First-principles data

1. XeF2 [I4/mmm, tetragonal], uniaxial [001] strain of -1.5%: HSE06+D3 calculated band gap 4.77 eV
2. Zr2HfCu3 [P4/mmm, tetragonal]: DFT (r2SCAN) (remark: doubtful: the cells may be in different spin or electronic states, so their differences needn't come from the stated change) lattice constant a 3.249 Å, lattice constant c 9.697 Å, mean distance from the Hf site to its 8 nearest neighbours 2.736 Å
3. SrAuGa [Pnma, orthorhombic]: SevenNet-l3i5 (machine-learned potential) (remark: without LO-TO splitting) top optical phonon 121 cm⁻¹
4. C24H20O4 [P21/c, monoclinic], at 4 GPa: HSE06+D3(BJ) calculated band gap 0.68 eV
5. MgIn2HfN4 [P2/m, monoclinic]: PET-MAD-S 1.6 (machine-learned potential) lowest optical phonon at the zone centre (negative if imaginary) 95.81 cm⁻¹
6. Sn3Ge2Si [P3m1, trigonal]: DFT-PBEsol volume 28.1 Å³ per atom
7. Cd3PbSeTe3 [P3m1, trigonal]: GW (G₀W₀@HSE06) calculated band gap 1.58 eV
8. MnCo2Tl3 [P4/mmm, tetragonal]: HISS net moment 1.46 μB per atom
9. Pb2CrWO6 [Fm-3m], +1.6% uniaxial strain along [110], other dimensions held: DFT-PBEsol density of states within about 0.2 eV of the Fermi level 0.204 states/eV per atom, spin polarisation near the Fermi level -93.31 %, largest spin moment on one atom 2.321 μB, energy relative to the unstrained cell 2.265 meV/atom, uniaxial stress, positive in tension 4.254 GPa
10. TiWCSi [R3m, rhombohedral], (0001) biaxial strain, ε = -2.4%: rSCAN density of states within about 0.2 eV of the Fermi level 0.772 states/eV per atom, mean Fermi velocity 3.951 10⁵ m/s
11. Sc7BiO4S8 [I4mm, tetragonal]: DFT (r2SCAN) (remark: doubtful: the average over energy may be far from the value at the Fermi level itself, and can even change the other way) density of states within about 0.4 eV of the Fermi level 0.112 states/eV per atom
12. zinc-blende SiSn, under biaxial strain of +1.5% in the (111) plane, other dimensions fixed: DFT (r2SCAN) lowest optical phonon at the zone centre (negative if imaginary) 336.7 cm⁻¹
13. Ca8InN4 [R-3m, rhombohedral]: DFT (r2SCAN) density 2.408 g/cm³, mean distance to the nearest neighbour 2.486 Å, lattice constant a 7.236 Å, lattice constant c 22.43 Å, mean distance from the Ca site to its 3 nearest neighbours 2.432 Å
14. B1 ZnO, uniaxial [001] strain of +0.75%: LDA+U energy relative to the unstrained cell 0.210 meV/atom, uniaxial stress, positive in tension 1.319 GPa
15. Ba2RuFeO6 [P4/mmm, tetragonal], P4/mmm atomic arrangement with 67% mixed pairs: SOGGA (remark: doubtful: it includes the strain energy of another functional's geometry) energy relative to the Fm-3m order 8.446 meV/atom
16. Mg2ScCrO6 [C2/m, monoclinic], cell parameters taken from Mg2ScMoO6: DFT-PBEsol net moment 0.10 μB per atom